Simulation summary

PBE0 predicts that Mg on Al's site next to Sc on Al's site in wurtzite AlN (P63mc) has a (1-/0) thermodynamic transition level above the valence band edge of 1.06 eV.

r2SCAN with HSE06 band edges predicts that O-site F in scheelite ZrGeO₄ has a (1-/1+) thermodynamic transition level above the valence band edge of 4.66 eV and a (1-/1+) thermodynamic transition level below the conduction band edge of 1.11 eV.